Compound & Symmetry & Functional & Result \\
\hline
BaSnF6 (barium hexafluorostannate) & Fm-3m & HSE06 & electronic permittivity 1.76; refractive index 1.33; birefringence 0.000; reflectance below the gap 0.020; electronic polarisability 9.11 Å³ per formula unit \\
Ca10V3O12(PO4)3F2 & P-6 & HSE06 & electronic permittivity 2.95; refractive index 1.72; birefringence 0.008; reflectance below the gap 0.070; electronic polarisability 51.3 Å³ per formula unit \\
DyWB4 & Pbam & r2SCAN & electronic permittivity 29.8; ionic permittivity 5.81; refractive index 5.46; birefringence 0.550; reflectance below the gap 0.477; electronic polarisability 13.7 Å³ per formula unit \\
FeV2O6 & C2/c & r2SCAN+U and HSE06 & electronic permittivity 4.30; ionic permittivity 4.66; refractive index 2.07; birefringence 0.051; reflectance below the gap 0.122; electronic polarisability 15.4 Å³ per formula unit \\